DFT results

Crystal & Space group & Functional & non-dissociative CO adsorption energy with the RPBE functional [eV] \\
\hline
(100)-oriented monoclinic Mn$_2$Ni$_3$Ga surface & C2/m & RPBE & -1.20 \\